Computed values

Compound	Symmetry	Functional	Result
LiPrAg₂P₂	P3̄m1	r²SCAN+rVV10	MFP below which phonons contribute 50% of κ_lat at 300 K (r²SCAN, BTE) 11.5 nm; Γ_4ph/Γ_total of heat-carrying phonons at 300 K (r2SCAN, BTE) 22.7 %
CrTeBr	Pmmn	r²SCAN+rVV10	MFP below which phonons contribute 50% of κ_lat at 300 K (r²SCAN, BTE) 32.2 nm; Γ_4ph/Γ_total of heat-carrying phonons at 300 K (r2SCAN, BTE) 10.4 %
SrMn₂As₂	I4/mmm	r²SCAN	MFP below which phonons contribute 50% of κ_lat at 300 K (r²SCAN, BTE) 11.6 nm; Γ_4ph/Γ_total of heat-carrying phonons at 300 K (r2SCAN, BTE) 16.0 %
Sc₂SiTe	R3̄m	r²SCAN+rVV10	MFP below which phonons contribute 50% of κ_lat at 300 K (r²SCAN, BTE) 37.3 nm; Γ_4ph/Γ_total of heat-carrying phonons at 300 K (r2SCAN, BTE) 6.8 %
CrSnSe3	R-3	r²SCAN+rVV10	MFP below which phonons contribute 50% of κ_lat at 300 K (r²SCAN, BTE) 66.9 nm; Γ_4ph/Γ_total of heat-carrying phonons at 300 K (r2SCAN, BTE) 9.0 %
Cu₂SnSe₂S	Cmc2₁	r²SCAN	MFP below which phonons contribute 50% of κ_lat at 300 K (r²SCAN, BTE) 241.0 nm; Γ_4ph/Γ_total of heat-carrying phonons at 300 K (r2SCAN, BTE) 18.1 %
Y₂FeSbO₇	Imma	r²SCAN	MFP below which phonons contribute 50% of κ_lat at 300 K (r²SCAN, BTE) 12.5 nm; Γ_4ph/Γ_total of heat-carrying phonons at 300 K (r2SCAN, BTE) 15.8 %
AlSiS	R-3m	r²SCAN+rVV10	MFP below which phonons contribute 50% of κ_lat at 300 K (r²SCAN, BTE) 80.7 nm; Γ_4ph/Γ_total of heat-carrying phonons at 300 K (r2SCAN, BTE) 6.9 %
LiAg₃O₄	P4̄3n	r²SCAN	MFP below which phonons contribute 50% of κ_lat at 300 K (r²SCAN, BTE) 21.4 nm; Γ_4ph/Γ_total of heat-carrying phonons at 300 K (r2SCAN, BTE) 6.4 %
ordered InSb₀.₁₂₅As₀.₈₇₅	F4̄3m	r²SCAN	MFP below which phonons contribute 50% of κ_lat at 300 K (r²SCAN, BTE) 363.4 nm; Γ_4ph/Γ_total of heat-carrying phonons at 300 K (r2SCAN, BTE) 17.0 %; r2SCAN isotope effect P = (κ_pure − κ_nat)/κ_nat on the lattice thermal conductivity at 300 K 0.22 %
jimboite (manganese orthoborate)	-	r²SCAN	MFP below which phonons contribute 50% of κ_lat at 300 K (r²SCAN, BTE) 16.9 nm; Γ_4ph/Γ_total of heat-carrying phonons at 300 K (r2SCAN, BTE) 7.7 %
Sr2Sc2Sn2O	I4/mmm	r²SCAN	MFP below which phonons contribute 50% of κ_lat at 300 K (r²SCAN, BTE) 23.2 nm; Γ_4ph/Γ_total of heat-carrying phonons at 300 K (r2SCAN, BTE) 13.0 %